{"formula": "(10-10) Zr2Ni4GaSb surface", "sg": "No. 164", "case": "7.1 Å thick film", "xc": "DFT-PBEsol", "D(E) averaged from about 0.2 eV below to about 0.2 eV above EF [states/eV per atom]": 0.790}
{"formula": "MoCoGe", "case": "(001) film, about 14 Å thick (on the ordered crystal's own axes)", "xc": "HISS", "D(E) averaged from about 0.2 eV below to about 0.2 eV above EF [states/eV per atom]": 0.469}
{"formula": "(110) Rh2Cu5 surface", "sg": "No. 15", "case": "8.3 Å thick film", "xc": "mBEEF", "D(E) averaged from about 0.2 eV below to about 0.2 eV above EF [states/eV per atom]": 0.924}
{"formula": "Ba4AgGe", "sg": "C2/c", "case": "(001) surface, 12.3 Å film", "xc": "DFT-PBEsol", "D(E) averaged from about 0.2 eV below to about 0.2 eV above EF [states/eV per atom]": 1.058}
{"formula": "Ti2Co2Al", "sg": "No. 127", "xc": "DFT-PBEsol", "D(E) averaged from about 0.2 eV below to about 0.2 eV above EF [states/eV per atom]": 0.826}
{"formula": "TiNbMo", "sg": "P3m1", "case": "(11-20) surface, 4.5 Å film", "xc": "DFT-PBEsol", "D(E) averaged from about 0.2 eV below to about 0.2 eV above EF [states/eV per atom]": 1.461}
{"formula": "NiCu2", "sg": "P-3m1", "case": "(10-10) surface, 10.8 Å film", "xc": "DFT-PBEsol", "D(E) averaged from about 0.2 eV below to about 0.2 eV above EF [states/eV per atom]": 0.699}
{"formula": "Hf5NbFe4", "sg": "No. 123", "xc": "DFT-PBEsol", "D(E) averaged from about 0.2 eV below to about 0.2 eV above EF [states/eV per atom]": 0.542, "G_Hill [GPa]": 75.31, "Hill-averaged Young's modulus [GPa]": 197.6, "c11 [GPa]": 319.5, "c12 [GPa]": 109.1, "c13 [GPa]": 113.8}
{"formula": "(10-10) FeCo5 surface", "sg": "No. 164", "case": "13.6 Å thick film", "xc": "HSE12s", "remark": "doubtful: the cells may differ in a second way, such as a distortion that only some of them made, so their differences needn't come from the stated change", "D(E) averaged from about 0.2 eV below to about 0.2 eV above EF [states/eV per atom]": 0.218, "electron spin polarization in an energy window around EF [%]": 7.53, "largest atomic spin magnetic moment [Bohr magnetons]": 3.385}
{"formula": "(10-10) Ta2Co3Si surface", "sg": "No. 194", "case": "4.2 Å thick film", "xc": "DFT-PBEsol", "D(E) averaged from about 0.2 eV below to about 0.2 eV above EF [states/eV per atom]": 1.450}
{"formula": "(010) La2Ni2Ga surface", "sg": "No. 15", "case": "11.0 Å thick film", "xc": "EV93", "D(E) averaged from about 0.2 eV below to about 0.2 eV above EF [states/eV per atom]": 0.834}
{"formula": "(110) ScAu2Al surface", "sg": "No. 225", "case": "9.2 Å thick film", "xc": "DFT-PBEsol", "D(E) averaged from about 0.2 eV below to about 0.2 eV above EF [states/eV per atom]": 0.484}
{"formula": "(100) Sc2Al3Ge2 surface", "sg": "No. 12", "case": "9.6 Å thick film", "xc": "HISS", "D(E) averaged from about 0.2 eV below to about 0.2 eV above EF [states/eV per atom]": 0.440}
{"formula": "Ta5Sn", "case": "(010) thin film, ~14 Å thick ({110} of the parent cubic lattice)", "xc": "DFT-HSE06", "D(E) averaged from about 0.2 eV below to about 0.2 eV above EF [states/eV per atom]": 0.646}
{"formula": "(100) ZrTi2In5 surface", "sg": "No. 139", "case": "6.4 Å thick film", "xc": "DFT-HSE06", "D(E) averaged from about 0.2 eV below to about 0.2 eV above EF [states/eV per atom]": 0.700}
{"formula": "(100) TiNb3C2N2 surface", "sg": "No. 139", "case": "8.8 Å thick film", "xc": "optB88-vdW", "D(E) averaged from about 0.2 eV below to about 0.2 eV above EF [states/eV per atom]": 0.520}